With ωB97X-D3(BJ), we obtain for gaseous Fe(CO)3(OH2)⁺ (quartet, cation of: aquatricarbonyliron) (remark: a ground state's spin is unsure) a max. bond angle C-Fe-O of 112 deg.
Calculations on a-SnO2 with r²SCAN on r²SCAN+rVV10 cells (remark: a learned potential made the glass) yield a static dielectric constant of 14.66 and an electronic dielectric constant of 4.26.
Calculations on a substitutional La atom in c-silicon (chemical potentials referenced to the elemental phases) with r²SCAN with HSE06 band edges (remark: not converged with the cell's size; not checked against measurements) yield a ΔHf (EF = E_VBM + Eg/2) of 2.50 eV and a ground-state defect charge for EF − EV = Eg/2 of 1 e.
With r²SCAN ΔSCF on r²SCAN+rVV10 geometries, we obtain for a C atom (in C6H5CoO; bonded to H, 2 C and Co; one of 5 alike) of the adsorbed product of the step CoCp(CO)2 → Co(C5H5)(CO)* + CO* on pristine Rh(111) (adsorbed at an areal density of 1.01/nm²) (remark: not checked against measurements; the product may have lower forms; a charge-transfer final state, so the main line may lie higher) a core-level C 1s binding-energy shift (relative to C bonded to H, 2 C and Co in gaseous CoCp(CO)2, after adding the adsorbate-free surface's work function) of -1.38 eV and a final-state (screening) part of the C 1s shift (relative to C bonded to H, 2 C and Co in gaseous CoCp(CO)2, after adding the adsorbate-free surface's work function) of -2.19 eV.
Calculations on Ti(NH2)(HI)I2 adsorbed on N/Ti-terminated TiN(100) with rev-vdW-DF2 (remark: a bond is so stretched that an adsorbate may be little more than its pieces; some starts fell apart, so it may be short-lived) yield a minimum adsorbate–surface Ti–N distance of 1.95 Å, a shortest Ti-Ti bond length at the adsorbate/surface interface of 2.91 Å, a minimum adsorbate–surface I–Ti distance of 3.02 Å, a minimum adsorbate–surface N–Ti distance of 2.16 Å, an I–H bond length in the adsorbate of 1.66 Å and a Ti–I bond length in the adsorbate of 2.72 Å.
Calculations on solid Si6Cl12 (SMILES Cl[Si]1(Cl)[Si](Cl)(Cl)[Si](Cl)(Cl)[Si](Cl)(Cl)[Si](Cl)(Cl)[Si]1(Cl)Cl) (C2/c molecular crystal with 2 formula units in the primitive unit cell) with rev-vdW-DF2 (remark: this method missed its lab check on differences between like compounds) yield a ΔE_ZPE (gas minus crystal) of -2.2 kJ mol⁻¹.
Calculations on dissociative electron attachment to gas-phase SnCl3(NH2) producing SnCl3⁻ and NH2 with CCSD(T)//ωB97X-D3(BJ) (remark: not checked against measurements) yield a reaction threshold energy from thermochemistry at 0 K of -1.02 eV.
Calculations on an O atom (of a hydroxyl; neighbours Ga at 2.02 Å (which has 5 O), Zn at 2.07 Å (5 O), In at 2.23 Å (5 O); H at 0.974 Å; 0.97 Å from the defect) at interstitial H (charge +1; as a hydroxyl; nearest metals Zn at 2.6 Å, Ga at 2.7 Å, In at 2.7 Å, Zn at 2.7 Å and Zn at 2.8 Å) in a-InGaZnO4 (cooling rate 270 K/ps) (spectrum broadened by 1 eV, photon energies calibrated using the experimental ZnO peak) with r²SCAN with a full core hole (remark: such values missed their lab check; a learned potential made the glass) yield a leading-edge position of the O K-edge XAS at σ_abs = 0.25 Mb of 533.86 eV, an O K-edge XAS centroid (528–548 eV) of 539.65 eV, a X-ray absorption peak energy Ep (O K edge, 1st of 3 peaks) of 537.6 eV, an O K-edge absorption peak energy (2nd of 3 peaks) of 539.8 eV and an E_peak (O K-edge absorption, peak 3 of 3) of 546.9 eV.